Simulation summary

Task: estimate the r2SCAN result for Mn1 Pt2 Rh1 (space group #123).
Answer: Mn-projected spin moment magnitude from a calculation with spin-orbit coupling 3.97 Bohr magnetons

Q: What does r2SCAN+U give for Cr3 Mn3 O16 Sn2 (space group #8)?
A: The Mn-projected spin moment magnitude from a calculation with spin-orbit coupling is 2.67 Bohr magnetons, the Cr-projected spin moment magnitude from a calculation with spin-orbit coupling is 1.75 Bohr magnetons and the net spin magnetic moment including spin–orbit interaction is 15.00 μB per formula unit.

Task: estimate the r2SCAN+U result for Br6 Cs1 Pu1 Sc1 (space group #149).
Answer: Sc-projected spin moment magnitude from a calculation with spin-orbit coupling 0.31 Bohr magnetons, Pu-projected spin moment magnitude from a calculation with spin-orbit coupling 5.10 Bohr magnetons and net spin magnetic moment including spin–orbit interaction 5.86 μB per formula unit

Q: What does r2SCAN give for Ir6 Ti5 Zr1 (space group #71)?
A: The Zr-projected spin moment magnitude from a calculation with spin-orbit coupling is 0.23 Bohr magnetons.

Task: estimate the r2SCAN+rVV10 result for Fr2 S2 V1 (space group #72).
Answer: V-projected spin moment magnitude from a calculation with spin-orbit coupling 2.04 Bohr magnetons

Q: What does r2SCAN give for Au4 Ti1 Y1 (space group #123)?
A: The Ti-projected spin moment magnitude from a calculation with spin-orbit coupling is 0.56 Bohr magnetons.

Q: What does r2SCAN+U+rVV10 give for Cl9 Cs3 Mn2 Tl1 (space group #164)?
A: The Tl-projected spin moment magnitude from a calculation with spin-orbit coupling is 0.20 Bohr magnetons and the Mn-projected spin moment magnitude from a calculation with spin-orbit coupling is 4.37 Bohr magnetons.

Task: estimate the r2SCAN+rVV10 result for Ag2 Cl8 Os1 Tl1 (space group #2).
Answer: Os-projected spin moment magnitude from a calculation with spin-orbit coupling 1.28 Bohr magnetons

Task: estimate the r2SCAN result for Ba<sub>2</sub>LuCmO<sub>6</sub> (space group #225).
Answer: magnitude of the Cm spin magnetic moment with spin-orbit coupling 4.89 Bohr magnetons and net spin magnetic moment including spin–orbit interaction 4.85 μB per formula unit

Task: estimate the r2SCAN+rVV10 result for Br4 F2 Rb2 Ta1 (space group #12).
Answer: Ta-projected spin moment magnitude from a calculation with spin-orbit coupling 0.32 Bohr magnetons

Task: estimate the r2SCAN+rVV10 result for K2CeAcTe4 (space group P2/m).
Answer: Ce-projected spin moment magnitude from a calculation with spin-orbit coupling 1.04 Bohr magnetons

Task: estimate the r2SCAN+rVV10 result for Cs2 Np2 Se5 (space group #64).
Answer: Np-projected spin moment magnitude from a calculation with spin-orbit coupling 2.94 Bohr magnetons, Se-projected spin moment magnitude from a calculation with spin-orbit coupling 0.10 Bohr magnetons and net spin magnetic moment including spin–orbit interaction 5.77 μB per formula unit

Q: What does r2SCAN+U give for KMnCmWO<sub>6</sub> (space group #4)?
A: The Mn-projected spin moment magnitude from a calculation with spin-orbit coupling is 4.16 Bohr magnetons and the magnitude of the Cm spin magnetic moment with spin-orbit coupling is 6.27 Bohr magnetons.

Q: What does r2SCAN+rVV10 give for Na3Y2PuTe6 (space group C2/m)?
A: The Pu-projected spin moment magnitude from a calculation with spin-orbit coupling is 4.78 Bohr magnetons.

Q: What does r2SCAN give for CdPuO4 (space group Cmmm)?
A: The Pu-projected spin moment magnitude from a calculation with spin-orbit coupling is 1.77 Bohr magnetons.

Q: What does r2SCAN give for NbVSnC (space group P-3m1)?
A: The V-projected spin moment magnitude from a calculation with spin-orbit coupling is 0.36 Bohr magnetons.

Q: What does r2SCAN give for Co3 Hf5 (space group #193)?
A: The Co-projected spin moment magnitude from a calculation with spin-orbit coupling is 0.12 Bohr magnetons.

Q: What does r2SCAN+rVV10 give for Ag2 Br8 I1 K1 (space group #2)?
A: The Ag-projected spin moment magnitude from a calculation with spin-orbit coupling is 0.25 Bohr magnetons.

Task: estimate the r2SCAN result for Gd6 O12 Po1 (space group #148).
Answer: Gd-projected spin moment magnitude from a calculation with spin-orbit coupling 6.80 Bohr magnetons

Q: What does r2SCAN give for Mg1 O6 Pt1 Pu1 (space group #163)?
A: The Pu-projected spin moment magnitude from a calculation with spin-orbit coupling is 1.96 Bohr magnetons.

Task: estimate the r2SCAN result for Mg1 O8 Pu2 (space group #12).
Answer: Pu-projected spin moment magnitude from a calculation with spin-orbit coupling 0.88 Bohr magnetons

Q: What does r2SCAN+U give for Tl3UF7 (space group Cm)?
A: The U-projected spin moment magnitude from a calculation with spin-orbit coupling is 1.56 Bohr magnetons and the net spin magnetic moment including spin–orbit interaction is 1.90 μB per formula unit.

Task: estimate the r2SCAN+U result for Co1 F6 Fr2 Na1 (space group #12).
Answer: Co-projected spin moment magnitude from a calculation with spin-orbit coupling 3.15 Bohr magnetons

Task: estimate the r2SCAN result for Nb6FeSn (space group Pm-3).
Answer: Fe-projected spin moment magnitude from a calculation with spin-orbit coupling 2.76 Bohr magnetons